| Crystal | Symmetry | System | Method | Result |
|---|---|---|---|---|
| Zn<sub>2</sub>Au<sub>2</sub>Ti | No. 63 | (001) facet, slab thickness = 4.3 Å | r²SCAN | mean distance to the nearest neighbour 2.550 Å; distance between the film's outermost nuclei 3.463 Å; shortest distance between two atoms 2.527 Å |
| TiVRhGa | F-43m | (110) surface, 8.6 Å film | r²SCAN | mean distance to the nearest neighbour 2.561 Å; distance between the film's outermost nuclei 6.727 Å; shortest distance between two atoms 2.479 Å |
| RhLa<sub>2</sub>As<sub>2</sub> | No. 194 | (11-20) facet, slab thickness = 8.5 Å | r²SCAN | mean distance to the nearest neighbour 2.757 Å; distance between the film's outermost nuclei 6.758 Å; shortest distance between two atoms 2.405 Å |
| CaAs<sub>2</sub> | No. 62 | (010) facet, slab thickness = 9.4 Å | r²SCAN | mean distance to the nearest neighbour 2.619 Å; distance between the film's outermost nuclei 7.930 Å; shortest distance between two atoms 2.420 Å |
| ZnRh<sub>5</sub>W<sub>4</sub> | No. 123 | (101) facet, slab thickness = 5.4 Å | r²SCAN | mean distance to the nearest neighbour 2.572 Å; distance between the film's outermost nuclei 4.719 Å; shortest distance between two atoms 2.499 Å |
| Bi<sub>2</sub>SnCd | No. 122 | (110) facet, slab thickness = 4.7 Å | r²SCAN | mean distance to the nearest neighbour 2.843 Å; distance between the film's outermost nuclei 3.506 Å; shortest distance between two atoms 2.825 Å |
| SnTe<sub>3</sub> | No. 129 | (100) facet, slab thickness = 11.0 Å | r²SCAN | mean distance to the nearest neighbour 2.963 Å; distance between the film's outermost nuclei 8.901 Å; shortest distance between two atoms 2.908 Å |
| HgNaCsF<sub>6</sub> | No. 149 | (11-20) facet, slab thickness = 5.9 Å | PBEsol | mean distance to the nearest neighbour 2.125 Å; distance between the film's outermost nuclei 5.389 Å; shortest distance between two atoms 1.954 Å |
| B1 ZnO | - | (110) facet, slab thickness = 6.0 Å | r²SCAN | mean distance to the nearest neighbour 2.007 Å; distance between the film's outermost nuclei 4.438 Å; shortest distance between two atoms 2.003 Å |
| Pt<sub>2</sub>ZrSr | - | (110)-oriented slab, roughly 10 angstroms thick, using the ordered phase's crystallographic axes, outermost strontium atoms replaced by lanthanum | PBEsol | mean distance to the nearest neighbour 2.788 Å; height between the outermost atoms 7.473 Å; distance from a replaced site to the nearest atom of the rest of the film 3.235 Å |
| MnBaN<sub>3</sub> | No. 63 | (100) facet, slab thickness = 6.2 Å | PBEsol | mean distance to the nearest neighbour 1.757 Å; shortest distance between two atoms 1.227 Å |
| In<sub>5</sub>Ti<sub>2</sub>Zr | No. 139 | (100) facet, slab thickness = 6.4 Å | r²SCAN | mean distance to the nearest neighbour 2.934 Å; distance between the film's outermost nuclei 4.647 Å; shortest distance between two atoms 2.779 Å |
| RhLa<sub>3</sub>Se<sub>2</sub> | - | (001)-oriented slab, roughly 9 angstroms thick, using the ordered phase's crystallographic axes, outermost selenium atoms replaced by sulfur | PBEsol | mean distance to the nearest neighbour 2.775 Å; height between the outermost atoms 5.841 Å; distance from a replaced site to the nearest atom of the rest of the film 2.920 Å |
| HfGe<sub>2</sub>BiO<sub>8</sub> | No. 119 | (100) facet, slab thickness = 6.8 Å | r²SCAN | mean distance to the nearest neighbour 1.824 Å; distance between the film's outermost nuclei 5.943 Å; shortest distance between two atoms 1.729 Å |
| TiIrPt | P63/mmc | (10-10) surface, 11.3 Å film | r²SCAN | mean distance to the nearest neighbour 2.524 Å; distance between the film's outermost nuclei 9.853 Å; shortest distance between two atoms 2.393 Å |
| AlFeRuTi | No. 216 | (110) facet, slab thickness = 8.4 Å | PBEsol | mean distance to the nearest neighbour 2.492 Å; distance between the film's outermost nuclei 6.457 Å; shortest distance between two atoms 2.450 Å |
| Cu<sub>2</sub>NiCo<sub>3</sub> | No. 187 | (11-20) facet, slab thickness = 3.7 Å | r²SCAN | mean distance to the nearest neighbour 2.344 Å; distance between the film's outermost nuclei 2.415 Å; shortest distance between two atoms 2.238 Å |
| Al<sub>2</sub>CuAu<sub>7</sub> | No. 139 | (100) facet, slab thickness = 8.3 Å | r²SCAN | mean distance to the nearest neighbour 2.588 Å; distance between the film's outermost nuclei 6.566 Å; shortest distance between two atoms 2.519 Å |
| rhombohedral CrCl<sub>3</sub> | - | atomically thin sheet, 2 layers thick | rev-vdW-DF2 | mean distance to the nearest neighbour 2.342 Å; height between the outermost atoms 8.419 Å; mean spacing of the layers 5.752 Å |
| PdAu6In2 | C2/m | (010) surface, 4.1 Å film | r²SCAN | mean distance to the nearest neighbour 2.752 Å; distance between the film's outermost nuclei 2.833 Å; shortest distance between two atoms 2.736 Å |
| CuAg<sub>4</sub> | No. 166 | (10-11) facet, slab thickness = 9.8 Å | r²SCAN | mean distance to the nearest neighbour 2.673 Å; distance between the film's outermost nuclei 8.676 Å; shortest distance between two atoms 2.446 Å |
| CoZr<sub>2</sub>Si<sub>2</sub> | No. 12 | (001) facet, slab thickness = 8.2 Å | r²SCAN | mean distance to the nearest neighbour 2.453 Å; distance between the film's outermost nuclei 6.362 Å; shortest distance between two atoms 2.236 Å |
| BaLi<sub>2</sub>SiTe<sub>4</sub> | No. 121 | (100) facet, slab thickness = 3.7 Å | HSE06 | mean distance to the nearest neighbour 2.697 Å; distance between the film's outermost nuclei 2.741 Å; shortest distance between two atoms 2.538 Å |
| Cd<sub>2</sub>MgS<sub>2</sub>Te | No. 156 | (11-20) facet, slab thickness = 10.6 Å | HSE06 | mean distance to the nearest neighbour 2.525 Å; distance between the film's outermost nuclei 9.724 Å; shortest distance between two atoms 2.388 Å |